First-principles data

Task: estimate the LAK + Boltzmann transport with a constant mean free path result for the strontium palladium silicide SrPdSi (P2₁3, #198) (crystal structure from r2SCAN) (remark: the same calculation in r2SCAN missed its lab check).
Answer: ordinary low-field Hall coefficient RH at 295 K (negative for electrons) 11.8 ×10⁻¹⁰ m³/C

Q: What does r²SCAN give for carbon in an interstitial position (Cᵢ) in calcium monosilicide (CaSi) (Cmcm, #63)?
A: The Ω_rel (supercell size: 192 sites) is 11.0 Å³, the distance from the point-defect atom to the closest silicon atom is 1.77 Å and the QTAIM charge of the C defect atom is -2.40 e.

Q: What does harmonic transition-state theory on optB88-vdW//rev-vdW-DF2 give for the reaction Ru(dmbd)(CO)3* + O* → Ru(CO)3* + CH3C(CH2)C(CH2)(CH3)O* on Ru(10-11) (dmbd: 2,3-dimethylbutadiene) (remark: the same calculation in rev-vdW-DF2 missed its lab check on barriers; a ligand is bound by another atom than usual; a much lower path may exist)?
A: The log10 of the backward rate constant in site⁻¹ s⁻¹ at 300 °C and unit coverages is 3.0.

Q: What does r2SCAN+rVV10 give for AlN with dual cation substitution by Li (4.17%) and Ti (8.33%) in the layered-hexagonal (h-BN-type) phase, layers held planar (zero pressure, one Al₄₂Ti₄Li₂N₄₈ SQS)?
A: The effective coordination number (ECN) of Al is 4.7, the mean bond length of aluminum atoms is 1.947 Å, the effective coordination number (ECN) of Ti is 4.7, the mean bond length of titanium atoms is 1.969 Å, the effective coordination number (ECN) of Li is 4.8 and the mean bond length of lithium atoms is 2.065 Å.

Task: estimate the HSE06 ΔSCF on r2SCAN+rVV10 geometries result for an F atom (bonded to Hf of the surface; accepting an H bond from O) of reacted F2 (split into 2 × F (on Hf)) on amorphous HfO₂ with 6.7 OH groups/nm² (adsorbed at a surface density of 0.84 × 10¹⁴ per cm²) (remark: its lab check passed, but had no case like this; one small patch, and a learned potential made the glass; other products may be lower).
Answer: BE(F 1s) relative to E_vac of the surface prior to adsorption (single-line experimental calibration) 689.19 eV

Q: What does r2SCAN with semicore states give for a Zn atom (bonded to 5 O at 1.91 to 2.50 Å) in amorphous InZnO_x (In/Zn = 1/1) (defect-free quenched configuration #4) (remark: such values missed their lab check; a learned potential made the glass)?
A: The ⁶⁷Zn C_Q is -26.2 MHz.

Task: estimate the ωB97M-V//ωB97X-D3(BJ) result for the gas-phase dissociation Nb(NtBu)Cl2 → NbCl2 + NtBu (remark: not checked against measurements).
Answer: bond cleavage energy at 0 K 5.26 eV

Q: What does PBEsol ΔSCF on r2SCAN+rVV10 geometries give for a Ti atom (bonded to 4 O) of gaseous tetraisopropoxotitanium (Ti(OiPr)4) (single molecule in vacuum) (remark: less sure for a transition metal in a compound)?
A: The shift in Ti 2p3/2 core ionisation energy relative to titanium attached to 4 Cl in TiCl₄ gas is -2.58 eV.

Q: What does optB88-vdW//r2SCAN+rVV10 give for the reaction MoOF4 → MoOF3* + F* at a full inhibitor layer of aniline (bound by aniline → C6H6N* + ½ H2; 2.6 per nm²), less one molecule per cell, on bare Mo(110) (1.54 nm² cell) (remark: not checked against measurements; its electronic state is in doubt)?
A: The reaction energy to the adsorbed products, relative to the separated reactants is -4.54 eV.

Q: What does LAK with a full core hole on r2SCAN geometries give for an O atom (neighbours Zn at 1.99 Å (which has 4 O), In at 2.01 Å (5 O), In at 2.18 Å (6 O); 3.32 Å from the defect) at an O vacancy (charge 0; the missing O was bonded to 1 In and 3 Zn; nearest metals Zn at 1.6 Å, In at 1.7 Å, Zn at 1.8 Å, Zn at 2.8 Å and Zn at 3.3 Å) in InGaZnO₄ (amorphous) (broadening = 1 eV, energy calibrated to expt. ZnO peak) (remark: not checked against measurements; a learned potential made the glass; includes a lasting rearrangement of the glass)?
A: The X-ray absorption cross-section σ at O K-edge peak 1 of 4 is 1.06 Mb, the maximum cross-section σ_max of O K-edge absorption peak 2 of 4 is 0.61 Mb, the photoabsorption cross-section σ at the 3rd of 4 O K-edge peaks is 0.62 Mb and the O K-edge absorption cross section at the 4th of 4 peaks is 0.53 Mb.

Q: What does r2SCAN on HSE06 geometries give for iron in an interstitial position (Feᵢ) in sapphire (aluminium oxide) (charge +3, spin 1/2, about Ci symmetry, nucleus: Al with 6 O at 1.80 to 2.10 Å, 2.85 Å from the atom with the most spin, mean of 2 alike, the lower in isotropic coupling's size of 2 such)?
A: The ²⁷Al nuclear quadrupole coupling constant (NQCC) is -2.85 MHz and the atomic spin population (Voronoi partitioning) is 0.001 electrons.

Q: What does HSE06-D3(BJ)//r2SCAN+rVV10 give for the reaction SiH4(g) → SiH3* + H* (dissociative adsorption; SiH3 goes to the C atom and H to the Si atom) at two bonded surface atoms (bare Si and bare C) on otherwise hydrogen-covered 4H-SiC(112̄0) (lateral cell area of 1.07 nm²) (remark: r2SCAN+rVV10 missed its lab check on barriers)?
A: The Ea from the adsorbed state is 0.09 eV, the TS energy vs. separated reactants is -0.44 eV, the reverse activation energy is 2.53 eV and the overall activation energy, largest rise from any state to a later one is 0.09 eV.